Computed values

Calculations on a Hf atom (in C8H18HfO2; bonded to 2 O, and to 3 O of the surface) of the adsorbed product of the step O-H* + O-Hf(OtBu)3* → (O)2Hf(OtBu)2* + tBuOH (earlier: Hf(OtBu)4 binds at O-H and loses OtBu as tBuOH) on (-111)-oriented monoclinic HfO2 after surface hydroxylation (2.3 × 10¹⁴ terminal and 2.3 × 10¹⁴ bridging OH groups/cm²) (at a coverage of 0.76/nm²) with HSE06 ΔSCF on r2SCAN+rVV10 geometries (remark: its lab check passed, but had no case like this; its calibration, in a metal, may not carry over; the product may have lower forms; less sure for a transition metal in a compound) yield a Hf 4f7/2 BE (vs. E_vac of the adsorbate-free surface, one-point calibration to experiment) of 21.00 eV.